Computed values

compound  space group  theory  result
Cl2 Fr1 K1 O8  R-3m  DFT-r2SCAN  EFG tensor eigenvalue V_zz for Fr 4.98 ×10²¹ V/m²; francium electric field gradient (EFG) asymmetry parameter 0.00; EFG tensor eigenvalue V_zz for K -1.41 ×10²¹ V/m²; potassium electric field gradient (EFG) asymmetry parameter 0.00; K quadrupolar coupling constant C_Q (absolute value) 2.05 MHz; maximum potassium nuclear quadrupole resonance (NQR) frequency 1.02 MHz
Mg2Zn3Ga  Cm  DFT-r2SCAN  EFG tensor eigenvalue V_zz for Ga 5.22 ×10²¹ V/m²; gallium electric field gradient (EFG) asymmetry parameter 0.32; Ga quadrupolar coupling constant C_Q (absolute value) 21.6 MHz; maximum gallium nuclear quadrupole resonance (NQR) frequency 11.0 MHz
Y2NiIr intermetallic  Amm2  DFT-r2SCAN  EFG tensor eigenvalue V_zz for Ni 3.04 ×10²¹ V/m²; nickel electric field gradient (EFG) asymmetry parameter 0.82; Ni quadrupolar coupling constant C_Q (absolute value) 11.9 MHz; maximum nickel nuclear quadrupole resonance (NQR) frequency 6.58 MHz
Ag2InSnS4  Pmn21  r2SCAN+rVV10  EFG tensor eigenvalue V_zz for Sn 2.27 ×10²¹ V/m²; tin electric field gradient (EFG) asymmetry parameter 0.09
NaAlMo2O8 (sodium aluminum molybdate)  P-3m1  DFT-r2SCAN  EFG tensor eigenvalue V_zz for Na -1.29 ×10²¹ V/m²; sodium electric field gradient (EFG) asymmetry parameter 0.00; Na quadrupolar coupling constant C_Q (absolute value) 3.25 MHz; maximum sodium nuclear quadrupole resonance (NQR) frequency 1.62 MHz; EFG tensor eigenvalue V_zz for Al -0.188 ×10²¹ V/m²; aluminum electric field gradient (EFG) asymmetry parameter 0.00
Al2 Cr1 Ir2 Pd1 Ti2  P-4m2  DFT-r2SCAN  EFG tensor eigenvalue V_zz for Al -0.52 ×10²¹ V/m²; aluminum electric field gradient (EFG) asymmetry parameter 0.77; Al quadrupolar coupling constant C_Q (absolute value) 1.85 MHz; maximum aluminum nuclear quadrupole resonance (NQR) frequency 0.508 MHz
hafnium molybdenum silicide Hf2Mo3Si4  P21/c  DFT-r2SCAN  EFG tensor eigenvalue V_zz for Hf -3.28 ×10²¹ V/m²; hafnium electric field gradient (EFG) asymmetry parameter 0.33; Hf quadrupolar coupling constant C_Q (absolute value) 267 MHz; maximum hafnium nuclear quadrupole resonance (NQR) frequency 56.6 MHz
Na1 P1 Se4 Tl2  I-42m  r2SCAN+rVV10  EFG tensor eigenvalue V_zz for P 0.33 ×10²¹ V/m²; phosphorus electric field gradient (EFG) asymmetry parameter 0.00; EFG tensor eigenvalue V_zz for Se 44.6 ×10²¹ V/m²; selenium electric field gradient (EFG) asymmetry parameter 0.13
lanthanum yttrium selenide LaY3Se4  P63/mmc  r2SCAN+rVV10  EFG tensor eigenvalue V_zz for La -0.72 ×10²¹ V/m²; lanthanum electric field gradient (EFG) asymmetry parameter 0.00; La quadrupolar coupling constant C_Q (absolute value) 3.57 MHz; maximum lanthanum nuclear quadrupole resonance (NQR) frequency 0.764 MHz
Ca2CuGa3  Pmm2  DFT-r2SCAN  EFG tensor eigenvalue V_zz for Cu 6.70 ×10²¹ V/m²; copper electric field gradient (EFG) asymmetry parameter 0.42; Cu quadrupolar coupling constant C_Q (absolute value) 35.6 MHz; maximum copper nuclear quadrupole resonance (NQR) frequency 18.3 MHz
La6Si2SbTe3  C2/m  r2SCAN+rVV10  EFG tensor eigenvalue V_zz for Si 0.38 ×10²¹ V/m²; silicon electric field gradient (EFG) asymmetry parameter 0.19; EFG tensor eigenvalue V_zz for Sb 2.23 ×10²¹ V/m²; antimony electric field gradient (EFG) asymmetry parameter 0.23; Sb quadrupolar coupling constant C_Q (absolute value) 29.3 MHz; maximum antimony nuclear quadrupole resonance (NQR) frequency 8.69 MHz
YPtGa3 intermetallic  I4mm  DFT-r2SCAN  EFG tensor eigenvalue V_zz for Y 5.31 ×10²¹ V/m²; yttrium electric field gradient (EFG) asymmetry parameter 0.00